First-principles data

the RPA on formation and cohesion (on PBEsol's orbitals) run on ZrCu2Zn in Fm-3m finished: RPA cohesive energy = 3.63 eV atom⁻¹